{"compound": "w-AlN", "system": "B-Mg pair (B_{Al}–Mg_{Al}), charge +1, spin 1, about Cs symmetry, nucleus: Al with 4 N at 1.87 to 1.91 Å, 5.88 Å from the atom with the most spin, mean of 2 alike", "method": "DD-PBE0 on HSE06 geometries", "quadrupole coupling eQVzz/h of ²⁷Al [MHz]": 5.34, "net spin on the atom (in its Voronoi cell) [electrons]": -0.004}
{"compound": "α-Al2O3", "space_group": "R-3c, #167", "system": "Pt interstitial, charge -1, spin 1/2, about C1 symmetry, nucleus: Al with 5 O at 1.79 to 2.07 Å, 2.31 Å from the atom with the most spin", "method": "HSE06 hybrid DFT", "remark": "this charge is never the stable one", "quadrupole coupling eQVzz/h of ²⁷Al [MHz]": -11.4, "field-gradient asymmetry η": 0.57, "net spin on the atom (in its Voronoi cell) [electrons]": 0.048, "net s spin on the atom (in its PAW sphere) [electrons]": 0.012, "net p spin on the atom (in its PAW sphere) [electrons]": 0.012, "net d spin on the atom (in its PAW sphere) [electrons]": 0.004}
{"compound": "cubic Y2O3", "system": "Al-Al pair (Al_{Y}–Al_{Y}), charge -1, spin 1/2, on the Y site with 6 O at a mean 2.28 Å and the Y site with 6 O at a mean 2.28 Å, about C1 symmetry, nucleus: Al with 4 O at 1.81 to 1.89 Å, part of the defect, 6.27 Å from the atom with the most spin", "method": "HSE06 hybrid DFT", "quadrupole coupling eQVzz/h of ²⁷Al [MHz]": -6.21, "field-gradient asymmetry η": 0.32, "net spin on the atom (in its Voronoi cell) [electrons]": 0.000}
{"compound": "o-HfO2", "space_group": "Pca21, #29", "system": "Al-Ta pair (Al_{Hf}–Ta_{Hf}), charge +1, spin 1/2, about C1 symmetry, nucleus: Al with 6 O at 1.91 to 1.99 Å, part of the defect, 1.95 Å from the atom with the most spin", "method": "DD-PBE0 on HSE06 geometries", "remark": "the electron may be partly the host's own", "quadrupole coupling eQVzz/h of ²⁷Al [MHz]": 3.22, "net spin on the atom (in its Voronoi cell) [electrons]": -0.009}
{"compound": "HfSiO4", "space_group": "I41/amd, #141", "system": "Al-P pair (Al_{Si}–P_{Si}), charge +1, spin 1/2, about Cs symmetry, nucleus: Al with 4 O at 1.70 to 1.81 Å, part of the defect, 1.81 Å from the atom with the most spin", "method": "PBEsol on HSE06 geometries", "remark": "the sign means little, as η is near 1", "quadrupole coupling eQVzz/h of ²⁷Al [MHz]": 10.7}